Computed values

LDA on r²SCAN+rVV10 geometries run on unsupported (101) nanosheet comprising 8 cationic layers of orthorhombic Pca21-HfO2, c-axis polarization, per 36 Å² cell: 2 extra OH⁻ on the positive side, 2 extra H⁺ on the negative side (remark: not checked against measurements; includes the effect of the field from its faces' net charge; the bare film is only metastable) finished: reaction energy relative to the bare film per pair of charges added to the surfaces, with uptake of H2O (negative if favorable) = -2.583 eV
one-shot HSE06 on r²SCAN+rVV10 orbitals and geometries run on unsupported (010) nanosheet comprising 6 cationic layers of orthorhombic Pca21-ZrO2, polarization along c, fluorine substituted for oxygen 2:1 on both surfaces, 1 O replaced per surface per 27 Å² cell (remark: not checked against measurements; the bare film is only metastable) finished: energy of the exchange reaction between the bare film and HF, evolving H2O, per O replaced by 2 F (negative if exothermic) = -2.426 eV, Δ(E_vac − E_VBM) relative to the bare film (bulk VBM, mean of the two faces) = 1.21 eV
r²SCAN+rVV10 run on T-phase (P42/nmc) Hf0.5Zr0.5O2 (101) film with 5 layers of metal ions and vacuum on both sides, planes indexed in a 3.6 × 3.6 × 5.2 Å lattice, alternating hafnium and zirconium planes, 2 F replacing oxygen at each of 2 site(s) per 45 Å² per face (remark: not checked against measurements; the bare film is only metastable) finished: energy of the exchange reaction between the bare film and HF, evolving H2O, per O replaced by 2 F (negative if exothermic) = -2.281 eV, Δ(E_vac − E_VBM) relative to the bare film (bulk VBM, mean of the two faces) = 1.53 eV